We ran AK13 on Ge on the B site (site 1 of 4) in InAlB4N6 (space group P3m1) (doped with 25% germanium) (remark: doubtful: the moment doesn't fit the electron count, so bands are partly filled on this k-mesh) and found that its total spin moment ms of the cell is 0.877 μ_B and its highest spin magnetic moment among all atomic sites is 0.235 μ_B.
We ran DFT-r2SCAN on the (100) surface of MgZn2O3 (space group Pmn21) (9.7 Å film) and found that its EA is 3.66 eV.
When a neutral Cr vacancy defect in Cr2FeRhN (space group P4/mmm) (calculated in a cell of 30 atoms) is calculated with DFT-r2SCAN, the density of electronic states g(E) within roughly 0.4 eV on either side of the Fermi level is 0.870 states/eV per atom, the spin polarization around the Fermi energy is 11.11 %, the total spin moment ms of the cell is 45.35 μ_B and the highest spin magnetic moment among all atomic sites is 2.977 μ_B.
When a free-standing 2D crystal of WMoS3Se (space group C2/m) (2L) is calculated with r2SCAN+rVV10, the calculated lowest direct bandgap is 1.635 eV.
When the (010) WMoGeSi3 surface (space group Cmcm) (slab thickness = 11.9 Å) is calculated with DFT-r2SCAN, the specific surface energy is 2.23 J m⁻².
We ran HLE16 on a free-standing 2D crystal of HfZrTiS6 (space group Cm) (1-layer-thick film) and found that its calculated Eg is 0.82 eV.
When Mg2Ta4Se3S5 (space group Pm) is calculated with DFT-r2SCAN, the average distance from S to its 4 nearest neighbors is 2.493 angstrom and the average distance from Se to its 4 nearest neighbors is 2.640 angstrom.
When a neutral Ga vacancy defect in CeNiGa (space group P-62m) (calculated in a cell of 27 atoms) is calculated with DFT-r2SCAN (remark: doubtful), the density of electronic states g(E) within roughly 0.4 eV on either side of the Fermi level is 1.875 states/eV per atom.
We ran r2SCAN+rVV10 on a neutral Y antisite on the Al site (12-fold site) in YMn4Al8 (space group I4/mmm) (relative to the pure elements, supercell of 26 atoms) and found that its formation enthalpy is 3.02 eV.
When Ti3Sn12S15PSe14 (space group P31m) is calculated with r2SCAN+D3(BJ), the a-axis length is 6.391 angstrom and the lattice parameter c is 30.00 angstrom.
We ran PET-OMat-S (machine-learned potential) on Ta3Nb4Co6 (space group R-3m) (remark: without LO-TO splitting) and found that its top zone-centre optical mode is 305 cm^-1.
When a neutral P vacancy defect (next to 4 Ga) in In3Ga5P2Sb6 (space group Pmm2) (calculated in a cell of 32 atoms) is calculated with DFT (LDA) (remark: doubtful), the total spin moment ms of the cell is 0.002 μ_B and the highest spin magnetic moment among all atomic sites is 0.000 μ_B.
We ran DFT-PBEsol on the (100) ordered Cd0.5Zn0.5O surface (space group Pna2_1) (slab thickness = 11.8 Å) and found that its E_vac − E_VBM is 5.64 eV.
When Ru2CoAl3 (space group P-3m1) is calculated with MACE-MPA-0 (machine-learned potential), the V/N is 13.0 Å^3/atom.
We ran DFT-r2SCAN on Pt substituting for Al in NbRu2Al (space group Fm-3m) (1 in 8) and found that its a-axis length is 6.161 angstrom, its average nearest-neighbor distance at the 8-coordinate dopant site is 2.737 angstrom and its lattice volume change on a per-atom basis is 0.345 %.
When Co3Ga4 (space group C2/m) is calculated with N12, the density of electronic states g(E) within roughly 0.4 eV on either side of the Fermi level is 0.715 states/eV per atom.